Computed values

A (201) slab of orthorhombic TlF (thallium(I) fluoride) (space group Pbcm, #57) (terminated by Tl over F, Tl and F) was studied in r2SCAN+rVV10, where its scalar surface stress ½ Tr f (positive if tensile) equals 0.1 N/m. Within r2SCAN+rVV10, the (110) surface of TlSe-type InGaTe2 (space group I4/mcm) (ending in half a plane of In over Te) is found to have a scalar surface stress ½ Tr f (positive if tensile) of 0.2 N/m. the (001) orthorhombic Al₂EuGe surface (space group Pnma, #62) (terminated by Al over EuGe) was studied in r²SCAN, where its scalar surface stress ½ Tr f (positive if tensile) equals 0.8 N/m. The (10-11) surface of Mg2SeS (space group R-3m) (ending in half a plane of Se over Mg) was studied in r²SCAN, where its scalar surface stress ½ Tr f (positive if tensile) equals 0.7 N/m. Within r²SCAN, the (0001) rhombohedral Ti₄C₃N surface (space group R-3m, #166) (terminated by half a plane of N over Ti) is found to have a scalar surface stress ½ Tr f (positive if tensile) of -3.2 N/m. Within r²SCAN, the (110) surface of MgTa2O6 (space group P42/mnm) (ending in 2 O over O) is found to have a scalar surface stress ½ Tr f (positive if tensile) of 0.6 N/m. the (010) triclinic MoAgF₆ surface (space group P-1, #2) (terminated by F over 2 F) was studied in r2SCAN+U, where its scalar surface stress ½ Tr f (positive if tensile) equals 0.1 N/m. the (10-1) monoclinic Bi₃AsSe₃ surface (space group P2₁/m, #11) (terminated by Se over Se and Bi) was studied in r2SCAN+rVV10, where its scalar surface stress ½ Tr f (positive if tensile) equals 0.4 N/m.